Relaxed structures from a DFT study of these cases:
- Co(CO)3(NO) adsorbed on a full inhibitor layer of butanethiol (bound by BuSH → C4H9S* + ½ H2; 5.6 per nm²) on bare TiN(100)
- the reaction Co(CO)3(NO) → Co(CO)3* + NO* at a full inhibitor layer of butanethiol (bound by BuSH → C4H9S* + ½ H2; 5.6 per nm²) on bare TiN(100)
- the reaction Co(CO)3(NO) → O* + C3CoNO3* at a full inhibitor layer of butanethiol (bound by BuSH → C4H9S* + ½ H2; 5.6 per nm²) on bare TiN(100)
- the reaction [C4H9S]* + Co(CO)3(NO) → [C4H9S]Co(CO)2(NO)* + CO at a full inhibitor layer of butanethiol (bound by BuSH → C4H9S* + ½ H2; 5.6 per nm²) on bare TiN(100)
- Co(CO)3(NO) adsorbed on a full inhibitor layer of butanethiol (bound by BuSH → C4H9S* + ½ H2; 5.6 per nm²), less one molecule per cell, on bare TiN(100)
- the reaction [C4H9S]* + Co(CO)3(NO) → [C4H9S]Co(CO)2(NO)* + CO at a full inhibitor layer of butanethiol (bound by BuSH → C4H9S* + ½ H2; 5.6 per nm²), less one molecule per cell, on bare TiN(100)
- the reaction Co(CO)3(NO) → O* + C3CoNO3* at a full inhibitor layer of butanethiol (bound by BuSH → C4H9S* + ½ H2; 5.6 per nm²), less one molecule per cell, on bare TiN(100)

They can include metastable forms and reference structures, such as a clean host or a free molecule. Learned potentials proposed many of the starting structures, and made any amorphous part.

A slab (C43CoH90N81O4S10Ti80, net moment 0.9 μB), relaxed in r2SCAN+rVV10 with the first 80 atoms held:
309
Lattice="13.3585 0 0 0 13.3585 0 0 0 32.5" pbc="T T F"
N 0 0 6
N 6.679 0 6
Ti 4.676 0.668 6
Ti 11.355 0.668 6
N 2.672 1.336 6
N 9.351 1.336 6
Ti 0.668 2.004 6
Ti 7.347 2.004 6
N 5.343 2.672 6
N 12.023 2.672 6
Ti 3.34 3.34 6
Ti 10.019 3.34 6
N 1.336 4.008 6
N 8.015 4.008 6
Ti 6.011 4.676 6
Ti 12.691 4.676 6
N 4.008 5.343 6
N 10.687 5.343 6
Ti 2.004 6.011 6
Ti 8.683 6.011 6
N 0 6.679 6
N 6.679 6.679 6
Ti 4.676 7.347 6
Ti 11.355 7.347 6
N 2.672 8.015 6
N 9.351 8.015 6
Ti 0.668 8.683 6
Ti 7.347 8.683 6
N 5.343 9.351 6
N 12.023 9.351 6
Ti 3.34 10.019 6
Ti 10.019 10.019 6
N 1.336 10.687 6
N 8.015 10.687 6
Ti 6.011 11.355 6
Ti 12.691 11.355 6
N 4.008 12.023 6
N 10.687 12.023 6
Ti 2.004 12.691 6
Ti 8.683 12.691 6
Ti 0 0 8.112
Ti 6.679 0 8.112
N 4.676 0.668 8.112
N 11.355 0.668 8.112
Ti 2.672 1.336 8.112
Ti 9.351 1.336 8.112
N 0.668 2.004 8.112
N 7.347 2.004 8.112
Ti 5.343 2.672 8.112
Ti 12.023 2.672 8.112
N 3.34 3.34 8.112
N 10.019 3.34 8.112
Ti 1.336 4.008 8.112
Ti 8.015 4.008 8.112
N 6.011 4.676 8.112
N 12.691 4.676 8.112
Ti 4.008 5.343 8.112
Ti 10.687 5.343 8.112
N 2.004 6.011 8.112
N 8.683 6.011 8.112
Ti 0 6.679 8.112
Ti 6.679 6.679 8.112
N 4.676 7.347 8.112
N 11.355 7.347 8.112
Ti 2.672 8.015 8.112
Ti 9.351 8.015 8.112
N 0.668 8.683 8.112
N 7.347 8.683 8.112
Ti 5.343 9.351 8.112
Ti 12.023 9.351 8.112
N 3.34 10.019 8.112
N 10.019 10.019 8.112
Ti 1.336 10.687 8.112
Ti 8.015 10.687 8.112
N 6.011 11.355 8.112
N 12.691 11.355 8.112
Ti 4.008 12.023 8.112
Ti 10.687 12.023 8.112
N 2.004 12.691 8.112
N 8.683 12.691 8.112
Ti 11.381 0.679 10.224
N 2.656 1.348 10.246
N 9.34 1.33 10.239
Ti 0.66 2.019 10.196
Ti 7.324 2.017 10.208
N 12.02 2.672 10.25
Ti 3.348 3.331 10.226
Ti 10.041 3.344 10.238
N 1.348 4.021 10.248
Ti 5.999 4.662 10.236
Ti 12.698 4.658 10.238
Ti 2.006 6.007 10.207
Ti 8.716 6.015 10.237
Ti 4.704 7.335 10.214
Ti 0.658 8.689 10.223
Ti 7.37 8.666 10.247
Ti 3.346 10.016 10.226
Ti 10.022 9.997 10.249
Ti 5.997 11.363 10.219
Ti 1.973 12.72 10.229
Ti 8.677 12.656 10.247
N 6.658 0.005 10.268
N 13.344 0.006 10.265
Ti 4.619 0.661 10.265
N 5.334 2.652 10.271
N 8.016 4.01 10.261
N 4.014 5.341 10.264
N 10.702 5.333 10.279
N 0.007 6.679 10.262
N 6.698 6.661 10.281
Ti 11.372 7.329 10.266
N 2.681 8.01 10.256
N 9.372 8.008 10.27
N 5.357 9.346 10.256
N 12.022 9.354 10.273
N 1.333 10.69 10.264
N 8.006 10.674 10.285
Ti 12.667 11.374 10.256
N 3.986 12.02 10.274
N 10.673 12.017 10.266
N 0.685 2.107 12.134
N 11.265 0.685 12.227
Ti 9.335 1.353 12.219
N 7.38 2.036 12.247
N 3.383 3.333 12.245
N 5.975 11.415 12.243
N 1.992 12.731 12.192
N 4.523 0.644 12.301
N 9.974 3.293 12.29
N 5.968 4.631 12.289
N 12.747 4.651 12.255
N 2.029 6.006 12.264
N 8.753 6.024 12.274
N 4.725 7.363 12.258
Ti 2.694 7.996 12.27
N 7.373 8.619 12.288
N 0.699 8.711 12.298
Ti 12.063 9.351 12.341
N 3.384 9.946 12.266
N 10.01 10.025 12.332
Ti 5.325 2.601 12.366
Ti 7.989 4.007 12.411
Ti 1.39 4.064 12.383
Ti 10.714 5.264 12.383
Ti 6.712 6.644 12.355
N 11.402 7.316 12.384
Ti 5.349 9.353 12.395
Ti 7.964 10.641 12.361
Ti 1.349 10.68 12.367
N 12.694 11.382 12.359
Ti 3.943 12.021 12.379
Ti 10.593 12.016 12.413
N 8.63 12.691 12.378
Ti 6.679 13.355 12.369
Ti 4.051 5.36 12.491
Ti 0.018 6.698 12.48
Ti 13.312 0.018 12.571
Ti 9.385 8.014 12.555
Ti 2.482 1.404 12.679
Ti 12.135 2.58 12.722
O 0.86 0.706 14.137
N 12.899 1.13 14.063
S 6.273 1.262 14.492
O 12.555 9.524 14.503
S 6.093 10.253 14.549
S 2.341 11.466 14.476
S 2.351 3.161 14.557
S 11.637 4.065 14.572
S 7.891 5.094 14.584
S 4.26 6.409 14.687
S 0.686 6.575 14.732
S 9.5 8.693 14.835
S 10.509 12.435 14.904
H 8.119 12.686 15.064
H 3.411 9.413 15.154
H 4.105 0.502 15.277
C 12.477 10.389 15.294
H 9.62 3.114 15.522
H 5.951 4.139 15.636
H 11.983 7.47 15.617
C 2.669 10.078 15.605
C 5.13 0.451 15.662
H 6.786 8.249 15.701
H 1.737 9.51 15.683
H 5.41 12.753 15.712
H 11.056 2.094 15.773
H 0.422 2.336 15.75
C 10.678 3.122 15.802
C 8.896 12.388 15.77
H 7.385 3.173 15.916
C 7.01 4.197 15.899
C 6.139 9.091 15.947
C 1.214 3.051 15.976
H 0.757 4.044 16.033
H 9.929 6.638 16.021
C 12.8 6.875 16.025
H 8.731 11.343 16.033
H 2.596 5.446 16.098
H 5.13 8.69 16.051
C 3.665 5.622 16.223
C 9.349 7.538 16.237
H 4.153 4.653 16.343
H 12.399 5.891 16.272
H 8.308 7.223 16.309
Co 12.012 11.695 16.313
H 8.534 0.924 16.735
C 0.126 12.572 16.793
H 3.09 11.707 16.95
C 5.244 1.119 17.025
H 4.823 2.129 16.97
C 3.104 10.616 16.977
C 8.935 13.296 16.997
H 2.362 1.708 17.187
C 10.906 3.747 17.174
H 10.484 4.758 17.184
C 7.232 4.862 17.247
H 6.839 5.884 17.225
H 1.165 7.46 17.186
H 3.479 7.506 17.231
C 6.572 9.823 17.209
H 7.65 9.983 17.182
H 4.14 10.338 17.169
H 6.128 10.825 17.206
O 1.048 13.109 17.217
H 9.981 0.097 17.278
H 6.305 1.244 17.266
C 1.906 2.693 17.279
H 11.982 3.866 17.326
C 0.075 7.523 17.258
H 13.196 8.592 17.277
H 8.308 4.955 17.425
C 3.919 6.519 17.423
H 2.711 3.402 17.495
H 4.993 6.686 17.543
C 9.793 8.191 17.54
H 10.868 8.391 17.515
H 9.319 9.169 17.651
H 1.182 10.37 17.907
C 11.369 11.32 17.911
H 3.505 0.248 17.958
H 7.142 12.653 18.02
C 2.23 10.15 18.133
C 4.577 0.339 18.151
H 0.053 2.058 18.163
H 9.249 2.848 18.212
H 5.516 4.029 18.237
H 2.292 9.061 18.22
H 4.963 12.672 18.161
C 8.216 12.719 18.21
H 10.724 1.909 18.259
C 10.336 2.93 18.323
C 0.902 2.698 18.429
H 6.956 3.054 18.372
C 6.598 4.088 18.394
H 8.56 11.692 18.357
H 0.5 3.712 18.538
H 6.641 8.13 18.543
H 5.094 8.935 18.488
C 6.173 9.119 18.499
H 0.008 5.841 18.59
H 2.257 5.858 18.621
H 9.912 6.339 18.63
H 11.901 6.779 18.574
C 12.988 6.87 18.562
C 3.343 5.955 18.72
H 8.361 7.116 18.722
C 9.434 7.318 18.74
H 3.721 4.939 18.878
O 11.089 10.983 18.978
H 8.148 1.188 19.392
H 2.487 11.878 19.411
C 8.477 0.15 19.485
C 4.81 0.987 19.508
H 4.441 2.016 19.516
C 2.617 10.794 19.456
H 9.545 0.163 19.717
H 5.875 1.016 19.748
H 1.88 1.224 19.677
C 10.684 3.517 19.684
C 6.536 9.925 19.739
H 3.664 10.597 19.703
H 6.035 10.897 19.728
C 1.49 2.241 19.754
H 11.767 3.54 19.83
H 10.321 4.543 19.782
C 6.898 4.7 19.754
H 6.587 5.746 19.793
C 0.098 7.634 19.791
H 1.186 7.693 19.829
H 3.344 7.838 19.812
H 13.076 8.66 19.777
H 7.609 10.116 19.789
C 3.687 6.808 19.936
H 7.969 4.669 19.967
H 2.312 2.891 20.066
H 4.766 6.846 20.095
C 9.813 7.931 20.08
H 10.883 8.126 20.142
H 9.306 8.884 20.232
H 4.3 0.444 20.306
H 2.003 10.417 20.277
H 7.956 13.067 20.337
H 0.739 2.252 20.547
H 10.248 2.93 20.494
H 6.381 4.168 20.556
H 13.115 7.161 20.714
H 6.243 9.406 20.654
H 3.229 6.411 20.844
H 9.541 7.27 20.906

A slab (C43CoH90N81O4S10Ti80), relaxed in r2SCAN+rVV10 with the first 80 atoms held:
309
Lattice="13.3585 0 0 0 13.3585 0 0 0 32.5" pbc="T T F"
N 0 0 6
N 6.679 0 6
Ti 4.676 0.668 6
Ti 11.355 0.668 6
N 2.672 1.336 6
N 9.351 1.336 6
Ti 0.668 2.004 6
Ti 7.347 2.004 6
N 5.343 2.672 6
N 12.023 2.672 6
Ti 3.34 3.34 6
Ti 10.019 3.34 6
N 1.336 4.008 6
N 8.015 4.008 6
Ti 6.011 4.676 6
Ti 12.691 4.676 6
N 4.008 5.343 6
N 10.687 5.343 6
Ti 2.004 6.011 6
Ti 8.683 6.011 6
N 0 6.679 6
N 6.679 6.679 6
Ti 4.676 7.347 6
Ti 11.355 7.347 6
N 2.672 8.015 6
N 9.351 8.015 6
Ti 0.668 8.683 6
Ti 7.347 8.683 6
N 5.343 9.351 6
N 12.023 9.351 6
Ti 3.34 10.019 6
Ti 10.019 10.019 6
N 1.336 10.687 6
N 8.015 10.687 6
Ti 6.011 11.355 6
Ti 12.691 11.355 6
N 4.008 12.023 6
N 10.687 12.023 6
Ti 2.004 12.691 6
Ti 8.683 12.691 6
Ti 0 0 8.112
Ti 6.679 0 8.112
N 4.676 0.668 8.112
N 11.355 0.668 8.112
Ti 2.672 1.336 8.112
Ti 9.351 1.336 8.112
N 0.668 2.004 8.112
N 7.347 2.004 8.112
Ti 5.343 2.672 8.112
Ti 12.023 2.672 8.112
N 3.34 3.34 8.112
N 10.019 3.34 8.112
Ti 1.336 4.008 8.112
Ti 8.015 4.008 8.112
N 6.011 4.676 8.112
N 12.691 4.676 8.112
Ti 4.008 5.343 8.112
Ti 10.687 5.343 8.112
N 2.004 6.011 8.112
N 8.683 6.011 8.112
Ti 0 6.679 8.112
Ti 6.679 6.679 8.112
N 4.676 7.347 8.112
N 11.355 7.347 8.112
Ti 2.672 8.015 8.112
Ti 9.351 8.015 8.112
N 0.668 8.683 8.112
N 7.347 8.683 8.112
Ti 5.343 9.351 8.112
Ti 12.023 9.351 8.112
N 3.34 10.019 8.112
N 10.019 10.019 8.112
Ti 1.336 10.687 8.112
Ti 8.015 10.687 8.112
N 6.011 11.355 8.112
N 12.691 11.355 8.112
Ti 4.008 12.023 8.112
Ti 10.687 12.023 8.112
N 2.004 12.691 8.112
N 8.683 12.691 8.112
Ti 4.671 0.612 10.206
Ti 0.641 1.981 10.236
Ti 7.344 2.008 10.199
N 5.331 2.665 10.247
Ti 3.32 3.338 10.234
Ti 10.029 3.317 10.238
Ti 5.988 4.691 10.217
Ti 12.688 4.657 10.236
Ti 1.987 6.027 10.23
Ti 8.688 6.014 10.217
Ti 11.349 7.342 10.23
Ti 4.667 7.363 10.231
Ti 0.693 8.694 10.234
Ti 7.33 8.684 10.241
Ti 3.351 10.043 10.237
Ti 10.047 10.034 10.233
Ti 5.996 11.37 10.233
Ti 12.688 11.366 10.24
N 4.007 12.014 10.232
Ti 2.024 12.683 10.238
Ti 8.699 12.662 10.232
Ti 11.378 0.662 10.258
N 2.675 1.334 10.257
N 9.352 1.323 10.275
N 12.018 2.664 10.273
N 1.33 4.004 10.254
N 8.008 4.014 10.253
N 10.686 5.332 10.253
N 3.988 5.352 10.266
N 6.674 6.677 10.262
N 13.348 6.683 10.27
N 2.676 8.02 10.276
N 9.345 8.025 10.26
N 12.036 9.346 10.278
N 5.339 9.362 10.266
N 1.34 10.69 10.255
N 8.017 10.673 10.281
N 10.696 12.025 10.259
N 0.011 13.349 10.289
N 6.693 13.355 10.251
N 4.714 0.616 12.22
N 0.722 2.013 12.234
N 7.339 2.06 12.209
Ti 5.327 2.685 12.243
N 11.352 0.664 12.29
Ti 9.296 1.321 12.319
N 9.943 3.305 12.303
Ti 1.326 4.01 12.291
Ti 7.984 4.036 12.349
N 5.917 4.644 12.252
N 12.707 4.688 12.299
Ti 10.69 5.311 12.31
Ti 3.974 5.369 12.339
N 1.944 5.998 12.315
N 8.726 6.041 12.259
N 11.28 7.313 12.273
N 4.711 7.369 12.273
N 7.265 8.649 12.277
N 0.733 8.704 12.281
N 3.337 10.027 12.298
N 10.085 10.049 12.272
N 12.683 11.341 12.308
N 6.023 11.409 12.274
N 8.685 12.641 12.28
N 2.049 12.696 12.268
Ti 2.698 1.327 12.375
N 3.34 3.342 12.35
Ti 6.673 6.655 12.356
Ti 13.344 6.71 12.378
Ti 2.688 7.97 12.427
Ti 9.344 8.01 12.361
Ti 12.042 9.323 12.376
Ti 5.321 9.403 12.384
Ti 8.06 10.646 12.372
Ti 1.369 10.665 12.397
Ti 6.696 13.354 12.39
Ti 10.696 12.031 12.546
Ti 0.056 13.338 12.593
Ti 12.026 2.659 12.68
Ti 4.009 12.076 12.891
O 13.335 0.74 14.344
N 12.674 1.885 14.322
S 7.303 1.025 14.539
S 7.499 5.33 14.463
S 12.894 8.046 14.523
S 8.963 9.282 14.487
S 3.765 0.716 14.571
S 5.285 10.712 14.621
S 1.495 11.491 14.641
S 11.273 4.201 14.699
S 3.613 7.048 14.655
S 10.729 12.719 14.816
H 9.166 3.154 14.866
C 1.607 3.514 14.956
H 5.253 4.604 15.007
O 2.712 3.67 15.262
H 10.661 7.63 15.335
H 6.844 8.431 15.301
Co 13.236 3.263 15.482
C 6.221 4.575 15.519
C 9.986 3.253 15.577
H 10.383 2.248 15.749
H 6.494 3.525 15.664
C 11.665 7.416 15.711
C 7.866 8.472 15.692
H 11.769 6.335 15.752
H 1.501 6.848 15.828
H 8.215 7.442 15.79
H 13.038 10.533 15.828
H 1.85 1.165 15.942
H 3.383 10.027 15.916
C 7.092 0.081 16.075
C 2.82 0.701 16.122
C 2.543 6.66 16.101
H 1.141 9.611 16.125
C 4.45 10.114 16.122
C 0.742 10.625 16.06
H 10.849 10.711 16.121
H 9.235 11.366 16.114
H 7.744 12.564 16.071
H 6.06 13.081 16.068
C 10.284 11.642 16.205
H 2.664 5.596 16.292
H 4.833 9.106 16.291
H 2.623 13.021 16.364
H 5.787 6.343 16.64
C 13.346 4.544 16.679
H 9.444 4.999 16.718
C 13.046 2.093 16.761
C 6.165 5.334 16.835
H 3.926 2.371 16.927
C 9.474 3.913 16.854
H 8.431 3.601 16.973
C 7.944 9.177 17.036
H 7.503 10.177 16.958
C 11.878 8.007 17.094
H 11.671 9.081 17.083
C 3.584 1.385 17.246
H 6.725 1.87 17.19
H 7.184 5.454 17.214
H 2.668 8.486 17.245
H 4.269 11.993 17.152
C 7.351 0.974 17.277
H 8.389 1.323 17.258
H 8.997 9.328 17.291
C 4.725 11.012 17.321
H 0.52 12.399 17.251
C 2.926 7.433 17.363
H 12.933 7.904 17.37
H 5.801 11.193 17.405
C 0.952 11.398 17.35
H 4.487 0.806 17.468
H 4.014 7.396 17.492
H 2.022 11.543 17.523
C 10.551 12.332 17.534
O 12.865 1.349 17.611
H 4.275 4.643 17.617
O 13.324 5.246 17.582
H 11.618 12.545 17.634
H 10.046 13.304 17.551
C 5.33 4.659 17.914
H 6.211 8.266 17.925
H 5.635 3.611 18.003
H 11.118 6.241 18.039
H 9.96 7.547 17.966
C 10.209 3.565 18.141
H 11.246 3.905 18.101
C 11.016 7.323 18.15
H 7.69 7.379 18.181
C 7.273 8.391 18.155
H 1.927 2.229 18.322
H 10.252 2.475 18.253
H 12.634 10.595 18.429
C 2.73 1.509 18.507
H 1.174 6.946 18.507
H 3.153 10.193 18.543
C 7.055 0.295 18.607
C 2.256 6.886 18.623
H 0.743 9.669 18.619
C 4.216 10.428 18.635
C 0.355 10.693 18.562
H 9.008 11.275 18.588
H 6.014 13.322 18.613
H 2.234 0.552 18.706
H 2.488 5.818 18.719
H 10.565 10.51 18.68
C 10.072 11.488 18.709
H 7.66 12.745 18.699
H 4.711 9.472 18.823
H 5.26 6.416 19.179
C 9.515 4.182 19.349
H 9.475 5.271 19.262
C 5.496 5.354 19.26
H 8.487 3.823 19.426
C 7.444 9.041 19.52
H 7.072 10.068 19.52
H 3.991 2.916 19.567
H 6.529 5.277 19.608
C 11.401 7.716 19.571
C 3.526 1.942 19.729
H 6.686 2.104 19.742
H 11.316 8.794 19.728
H 3.911 12.308 19.671
C 7.306 1.205 19.8
H 8.349 1.527 19.837
H 12.437 7.437 19.78
H 8.499 9.074 19.805
C 4.423 11.354 19.824
H 0.291 12.465 19.807
C 2.641 7.609 19.909
H 2.295 8.645 19.905
C 0.649 11.434 19.859
H 4.325 1.231 19.954
H 4.848 4.929 20.029
H 5.481 11.572 19.983
H 3.722 7.627 20.062
H 1.723 11.472 20.056
C 10.314 12.15 20.056
H 9.793 13.108 20.117
H 11.377 12.343 20.215
H 10.026 3.938 20.282
H 10.767 7.222 20.31
H 6.904 8.491 20.295
H 2.889 2.019 20.613
H 7.077 0.704 20.744
H 4.035 10.909 20.743
H 0.17 10.953 20.715
H 2.193 7.117 20.775
H 9.959 11.526 20.879

A slab (C42CoH90N81O3S10Ti80), relaxed in r2SCAN+rVV10 with the first 80 atoms held:
307
Lattice="13.3585 0 0 0 13.3585 0 0 0 32.5" pbc="T T F"
N 0 0 6
N 6.679 0 6
Ti 4.676 0.668 6
Ti 11.355 0.668 6
N 2.672 1.336 6
N 9.351 1.336 6
Ti 0.668 2.004 6
Ti 7.347 2.004 6
N 5.343 2.672 6
N 12.023 2.672 6
Ti 3.34 3.34 6
Ti 10.019 3.34 6
N 1.336 4.008 6
N 8.015 4.008 6
Ti 6.011 4.676 6
Ti 12.691 4.676 6
N 4.008 5.343 6
N 10.687 5.343 6
Ti 2.004 6.011 6
Ti 8.683 6.011 6
N 0 6.679 6
N 6.679 6.679 6
Ti 4.676 7.347 6
Ti 11.355 7.347 6
N 2.672 8.015 6
N 9.351 8.015 6
Ti 0.668 8.683 6
Ti 7.347 8.683 6
N 5.343 9.351 6
N 12.023 9.351 6
Ti 3.34 10.019 6
Ti 10.019 10.019 6
N 1.336 10.687 6
N 8.015 10.687 6
Ti 6.011 11.355 6
Ti 12.691 11.355 6
N 4.008 12.023 6
N 10.687 12.023 6
Ti 2.004 12.691 6
Ti 8.683 12.691 6
Ti 0 0 8.112
Ti 6.679 0 8.112
N 4.676 0.668 8.112
N 11.355 0.668 8.112
Ti 2.672 1.336 8.112
Ti 9.351 1.336 8.112
N 0.668 2.004 8.112
N 7.347 2.004 8.112
Ti 5.343 2.672 8.112
Ti 12.023 2.672 8.112
N 3.34 3.34 8.112
N 10.019 3.34 8.112
Ti 1.336 4.008 8.112
Ti 8.015 4.008 8.112
N 6.011 4.676 8.112
N 12.691 4.676 8.112
Ti 4.008 5.343 8.112
Ti 10.687 5.343 8.112
N 2.004 6.011 8.112
N 8.683 6.011 8.112
Ti 0 6.679 8.112
Ti 6.679 6.679 8.112
N 4.676 7.347 8.112
N 11.355 7.347 8.112
Ti 2.672 8.015 8.112
Ti 9.351 8.015 8.112
N 0.668 8.683 8.112
N 7.347 8.683 8.112
Ti 5.343 9.351 8.112
Ti 12.023 9.351 8.112
N 3.34 10.019 8.112
N 10.019 10.019 8.112
Ti 1.336 10.687 8.112
Ti 8.015 10.687 8.112
N 6.011 11.355 8.112
N 12.691 11.355 8.112
Ti 4.008 12.023 8.112
Ti 10.687 12.023 8.112
N 2.004 12.691 8.112
N 8.683 12.691 8.112
Ti 4.671 0.642 10.222
Ti 0.65 1.965 10.243
Ti 7.339 1.995 10.224
Ti 3.33 3.334 10.217
Ti 10.03 3.317 10.239
N 1.324 4.002 10.25
Ti 5.99 4.68 10.219
Ti 12.667 4.658 10.23
Ti 1.981 6.033 10.215
Ti 8.692 6.008 10.224
Ti 11.344 7.339 10.231
Ti 4.679 7.354 10.212
Ti 0.671 8.697 10.223
Ti 7.335 8.678 10.226
Ti 3.333 10.019 10.23
Ti 10.047 10.033 10.231
Ti 6.037 11.377 10.224
Ti 12.692 11.377 10.247
Ti 1.997 12.708 10.234
Ti 8.692 12.675 10.236
N 6.688 0.003 10.255
Ti 11.4 0.674 10.274
N 2.676 1.339 10.255
N 9.36 1.325 10.277
N 5.336 2.664 10.253
N 12.024 2.669 10.26
N 8.007 4.008 10.265
N 3.986 5.35 10.257
N 10.68 5.331 10.258
N 6.679 6.671 10.253
N 13.34 6.682 10.266
N 2.671 8.015 10.26
N 9.345 8.022 10.262
N 12.03 9.35 10.277
N 5.34 9.364 10.26
N 1.336 10.696 10.26
N 8.028 10.673 10.272
N 4.012 12.011 10.29
N 10.695 12.031 10.264
N 0.009 13.351 10.274
Ti 1.329 4.018 12.23
N 5.907 4.643 12.249
N 4.726 7.379 12.24
N 6.088 11.391 12.239
N 4.7 0.641 12.272
N 11.385 0.685 12.281
Ti 9.335 1.318 12.312
N 0.726 2.004 12.285
N 7.357 2.035 12.277
Ti 5.318 2.666 12.271
N 9.956 3.296 12.286
N 3.32 3.383 12.322
N 12.706 4.691 12.327
Ti 10.679 5.307 12.336
N 1.919 5.991 12.271
N 8.72 6.036 12.266
N 11.279 7.314 12.282
N 7.27 8.645 12.27
N 0.725 8.711 12.264
N 3.292 9.988 12.287
N 10.086 10.048 12.274
N 12.662 11.341 12.312
N 2.051 12.719 12.254
N 8.664 12.658 12.278
Ti 7.973 4.034 12.356
Ti 3.977 5.368 12.35
Ti 6.673 6.658 12.352
Ti 13.335 6.706 12.375
Ti 2.681 7.992 12.362
Ti 9.337 8.013 12.369
Ti 12.036 9.318 12.378
Ti 5.341 9.365 12.371
Ti 1.346 10.676 12.395
Ti 8.043 10.656 12.364
Ti 4.044 11.999 12.413
Ti 6.699 0.013 12.49
Ti 2.707 1.344 12.467
Ti 10.697 12.028 12.49
Ti 12.033 2.704 12.749
Ti 0.081 13.348 12.755
N 12.602 1.996 14.442
O 13.206 0.81 14.453
S 7.415 5.401 14.458
S 3.603 6.807 14.482
S 12.938 8.047 14.517
S 8.924 9.282 14.498
S 5.11 10.733 14.493
S 1.292 11.707 14.592
S 7.024 0.915 14.714
S 3.491 1.261 14.714
H 8.894 3.153 14.722
S 11.024 4.242 14.747
S 10.576 12.89 14.707
H 5.154 4.698 14.974
H 10.755 7.227 15.124
H 6.74 8.478 15.155
H 1.429 6.194 15.362
H 3.06 9.881 15.422
C 9.677 3.237 15.479
C 6.108 4.683 15.511
H 12.591 10.856 15.5
H 10.075 2.233 15.637
C 11.709 7.334 15.649
H 6.365 3.636 15.689
C 7.714 8.561 15.651
H 1.833 2.687 15.764
C 2.449 6.214 15.761
C 4.068 10.049 15.811
H 8.715 11.784 15.751
Co 12.622 3.113 15.864
H 12.058 6.33 15.888
H 8.051 7.545 15.864
C 0.248 10.976 15.888
H 1.511 0.973 15.999
C 2.302 1.724 16.008
H 2.734 5.189 16.021
C 9.75 11.974 16.035
H 4.488 9.073 16.066
H 0.636 9.974 16.092
H 10.236 11.001 16.13
H 5.397 13.169 16.053
C 6.435 0.091 16.228
H 7.009 12.535 16.393
H 5.637 6.483 16.562
H 9.093 4.928 16.676
H 2.218 8.135 16.677
H 11.17 9.134 16.702
H 7.161 10.348 16.707
H 3.579 11.922 16.736
H 8.023 3.55 16.757
C 9.078 3.837 16.751
C 6.02 5.487 16.802
C 11.533 8.127 16.93
C 7.622 9.38 16.929
H 13.109 12.774 16.933
C 2.544 7.134 16.975
C 4.055 10.975 17.019
C 12.547 1.99 17.144
C 0.261 11.834 17.143
H 9.364 0.376 17.189
H 5.947 1.928 17.201
C 12.772 4.266 17.154
H 7.03 5.634 17.198
H 3.79 2.539 17.326
H 3.595 7.224 17.272
H 8.632 9.591 17.292
H 5.086 11.216 17.3
C 9.861 12.768 17.322
C 6.547 1.037 17.415
C 3.004 1.78 17.356
H 9.565 7.426 17.442
H 12.505 8.248 17.422
H 1.294 12.092 17.405
H 3.509 0.822 17.52
H 7.58 1.382 17.524
H 10.91 12.991 17.514
H 4.134 4.752 17.556
H 5.824 8.464 17.679
H 0.664 6.646 17.834
C 5.171 4.847 17.892
C 10.567 7.426 17.883
H 2.311 10.128 17.94
H 10.856 6.376 17.98
C 6.84 8.673 18.03
O 12.286 1.388 18.093
C 9.65 3.409 18.095
H 5.528 3.827 18.068
O 12.767 4.863 18.141
C 1.707 6.648 18.145
H 11.913 10.906 18.063
H 9.614 2.319 18.184
H 10.697 3.685 18.188
H 7.296 7.697 18.225
C 3.343 10.364 18.216
H 1.479 2.962 18.305
C 12.958 11.113 18.315
H 8.235 11.783 18.327
H 1.96 5.603 18.363
H 0.071 10.131 18.44
C 2.057 2.056 18.517
H 3.813 9.407 18.466
C 9.276 12.045 18.527
H 5.037 0.099 18.625
H 1.333 1.241 18.59
C 6.076 0.418 18.728
H 9.801 11.093 18.664
H 6.65 12.868 18.933
H 4.892 6.661 19.052
H 7.804 3.798 19.168
C 8.865 4.053 19.231
H 8.945 5.143 19.186
C 5.222 5.63 19.198
H 10.255 9.121 19.205
H 6.333 10.454 19.162
H 2.9 12.238 19.218
C 10.534 8.066 19.263
H 1.481 8.496 19.267
C 6.781 9.47 19.325
C 1.833 7.473 19.418
C 3.354 11.268 19.44
H 12.569 12.86 19.54
H 6.242 5.666 19.59
C 13.031 11.878 19.629
H 8.897 0.483 19.67
H 5.628 2.287 19.735
H 11.518 8.013 19.736
H 7.781 9.627 19.736
H 3.467 3.058 19.824
H 2.866 7.528 19.769
H 4.374 11.455 19.784
C 9.374 12.869 19.802
C 6.203 1.375 19.906
C 2.77 2.218 19.851
H 9.819 7.569 19.922
H 0.709 12.03 19.936
H 4.584 5.182 19.962
H 3.341 1.322 20.106
H 7.241 1.669 20.068
H 6.183 8.956 20.082
H 10.415 13.051 20.073
H 9.231 3.732 20.208
H 1.233 7.032 20.217
H 2.8 10.822 20.269
H 12.523 11.335 20.429
H 8.887 12.371 20.643
H 2.057 2.401 20.657
H 5.837 0.922 20.83
